Within r2SCAN, the C-O pair (interstitial C and interstitial O) in RuAl in Pm-3m (CsCl type structure, 108-site supercell, 2.49 Å apart, sharing 1 host neighbour, C beside 2 Al and 4 Ru, O beside 2 Al and 2 Ru) (remark: not checked against measurements) is found to have a pair binding energy (positive when binding is favorable) of -0.768 eV.